DFT results

Within r2SCAN+rVV10, monoclinic ZrSi3S8 [P2_1] is found to have a V/N of 23.4 Å3/atom.
monoclinic BiSe2 [C2/m] was studied in r2SCAN+rVV10, where its D_calc equals 7.30 g cm⁻³, its energy above the convex hull of competing phases equals 15 meV atom⁻¹ and its cohesive energy per atom equals 3.00 eV per atom.